{"formula": "FeNi2Ge2As", "sg": "Pnma", "xc": "PBEsol", "bulk elastic modulus [GPa]": 164}
{"formula": "Sc4Fe2NiBe", "sg": "R-3m", "xc": "r2SCAN", "bulk elastic modulus [GPa]": 85}
{"formula": "RbMo3Se3", "sg": "P63/m", "xc": "r2SCAN+rVV10", "bulk elastic modulus [GPa]": 39}
{"formula": "Mo4Be3ZnN8", "sg": "R3m", "xc": "PBEsol", "bulk elastic modulus [GPa]": 283}
{"formula": "HfCoSn", "sg": "P-62m", "xc": "r2SCAN", "bulk elastic modulus [GPa]": 149}
{"formula": "Li2GeIrO6", "sg": "R3", "xc": "r2SCAN", "bulk elastic modulus [GPa]": 95}
{"formula": "Be13Si2P6", "sg": "I-43m", "xc": "r2SCAN", "bulk elastic modulus [GPa]": 97}
{"formula": "ZrAl4Mg2SiN8", "sg": "Pm", "xc": "r2SCAN", "bulk elastic modulus [GPa]": 193}
{"formula": "V4Ti4N7", "sg": "I4/mmm", "xc": "r2SCAN", "bulk elastic modulus [GPa]": 242}
{"formula": "HfV4O6", "sg": "P-31m", "xc": "r2SCAN+U", "bulk elastic modulus [GPa]": 174}
{"formula": "AlCoBeO4", "sg": "Pnma", "xc": "r2SCAN+U", "bulk elastic modulus [GPa]": 240}
{"formula": "Ti4Mn4Al", "sg": "Pmma", "xc": "r2SCAN", "bulk elastic modulus [GPa]": 73}
{"formula": "AlMnRu2", "sg": "Fm-3m", "xc": "r2SCAN", "bulk elastic modulus [GPa]": 221}
{"formula": "Nb2Ti2TlK3Te8", "sg": "P-3m1", "xc": "r2SCAN", "bulk elastic modulus [GPa]": 42}
{"formula": "ZnMnO2", "sg": "Pca21", "xc": "r2SCAN+U", "bulk elastic modulus [GPa]": 134}
{"formula": "Mg3Fe12Ni8B6", "sg": "Fm-3m", "xc": "r2SCAN", "bulk elastic modulus [GPa]": 174}
{"formula": "Sn8Mn16Nb7Ta", "sg": "Fm-3m", "xc": "r2SCAN", "bulk elastic modulus [GPa]": 117}
{"formula": "Ru2MgO6", "sg": "Pbcn", "xc": "r2SCAN+rVV10", "bulk elastic modulus [GPa]": 175}
{"formula": "AuNa2As", "sg": "Cmcm", "xc": "r2SCAN+rVV10", "bulk elastic modulus [GPa]": 36}
{"formula": "Cr6NiMgLi6O14", "sg": "R-3", "xc": "r2SCAN+U", "bulk elastic modulus [GPa]": 149}
{"formula": "TiCaF4", "sg": "R-3m", "xc": "r2SCAN+U", "bulk elastic modulus [GPa]": 103}
{"formula": "MgCdTeSe", "sg": "R3m", "xc": "r2SCAN+rVV10", "bulk elastic modulus [GPa]": 45}
{"formula": "zinc metasilicate", "sg": "C2/c", "experiment": "ZnSiO3 (ilmenite): bulk modulus = 216 GPa (K' assumed 4, static compression XRD)", "xc": "r2SCAN", "bulk elastic modulus [GPa]": 131}
{"formula": "Cr6CN3", "sg": "R3", "xc": "r2SCAN", "bulk elastic modulus [GPa]": 188}
{"formula": "chromium dihydride", "sg": "I4/mmm", "xc": "r2SCAN", "bulk elastic modulus [GPa]": 99}
{"formula": "Bi4RhCo3", "sg": "P-3m1", "xc": "r2SCAN+rVV10", "bulk elastic modulus [GPa]": 93}
{"formula": "CaFeSi", "sg": "P-6m2", "xc": "r2SCAN", "bulk elastic modulus [GPa]": 59}
{"formula": "Ge2TcO6", "sg": "Pbcn", "xc": "r2SCAN", "bulk elastic modulus [GPa]": 249}
{"formula": "YFeAl2", "sg": "Cmcm", "xc": "r2SCAN", "bulk elastic modulus [GPa]": 86}
{"formula": "Y7TbH16", "sg": "Fm-3m", "xc": "r2SCAN", "bulk elastic modulus [GPa]": 85}
{"formula": "Cr2AgNa2O8", "sg": "C2/m", "xc": "r2SCAN+U", "bulk elastic modulus [GPa]": 47}
{"formula": "sodium metaborate", "sg": "R-3c", "xc": "r2SCAN", "bulk elastic modulus [GPa]": 54}